DFT results

Formula  Space group  System  Theory  Remark  Result
NiGe  Pnma  MnP-type structure, axes b < a < c, in shear on (010) along [001], other stresses relaxed  DFT-PBEsol  -  true stress in shear at 1.4% strain 1.19 GPa; true stress in shear at 3.5% strain 2.85 GPa; true stress in shear at 7% strain 4.99 GPa; true stress in shear at 8.8% strain 5.54 GPa; true stress in shear at 10.5% strain 5.72 GPa; true stress in shear at 12.2% strain 5.50 GPa
WC  P-6m2  WC-type structure, in shear on (11-22) along [-1-123], other stresses relaxed  DFT-PBEsol  -  true stress in shear at 21% strain 67.9 GPa; true stress in shear at 24.5% strain 74.2 GPa; true stress in shear at 28% strain 76.7 GPa; true stress in shear at 31.5% strain 76.0 GPa; true stress in shear at 35% strain 65.9 GPa
Ru  P6<sub>3</sub>/mmc  in shear on (11-20) along [0001], other stresses relaxed  DFT-r2SCAN  past the first instability in r2SCAN  true stress in shear at 14% strain 20.6 GPa; true stress in shear at 17.5% strain 21.4 GPa; true stress in shear at 19.2% strain 20.9 GPa; true stress in shear at 21% strain 19.4 GPa
BeO  P6<sub>3</sub>mc  wurtzite structure, in shear on (10-10) along [-12-10], other stresses relaxed  DFT-r2SCAN  -  true stress in shear at 1.4% strain 2.31 GPa; true stress in shear at 3.5% strain 5.75 GPa; true stress in shear at 7% strain 11.2 GPa; true stress in shear at 10.5% strain 16.2 GPa; true stress in shear at 14% strain 20.4 GPa; true stress in shear at 17.5% strain 23.8 GPa
NbN  Fm-3m  under a constant hydrostatic pressure of 4 GPa, in shear on (110) along [1-10], other stresses relaxed, stress and strain counted from the hydrostatic state  DFT-PBEsol  in r2SCAN the structure is unstable, or nearly so, even before it's strained  true stress in shear at 21% strain 29.6 GPa; true stress in shear at 24.5% strain 24.0 GPa
CoAl  Pm-3m  under a constant hydrostatic pressure of 8 GPa, in shear on (110) along [001], other stresses relaxed, stress and strain counted from the hydrostatic state  RPBE  -  true stress in shear at 21% strain 22.5 GPa; true stress in shear at 24.5% strain 23.5 GPa; true stress in shear at 28% strain 23.6 GPa; true stress in shear at 31.5% strain 23.2 GPa; true stress in shear at 35% strain 22.2 GPa